Simulation summary

V10InGa [C2/m] (-2% biaxial strain in the (100) plane) was studied in r2SCAN meta-GGA, where its longest Ga–neighbour distance in the first coordination sphere equals 3.035 angstrom and its out-of-plane strain normal to (100) equals 1.848 %.
Zn2Pt2AgLa [Cccm] was studied in DFT (PBEsol), where its shear modulus (VRH average) equals 59.38 GPa, its VRH-averaged elastic modulus E equals 155.4 GPa, its ν_VRH equals 0.309, its longitudinal wave speed c_L in a polycrystal equals 4.269 km s⁻¹, its transverse acoustic velocity v_T in polycrystalline form equals 2.246 km s⁻¹ and its Debye temperature from elastic constants equals 285.0 K.
Within DFT (PBEsol), K2Sn2Se5S [P1] is found to have an atomic volume of 30 Å³/atom.
Within HSE06 hybrid DFT, Au4PtBa [Cmmm] (P = 1 GPa) is found to have a lowest Γ-point phonon frequency excluding acoustic modes (imaginary reported as negative) of 45.04 cm-1.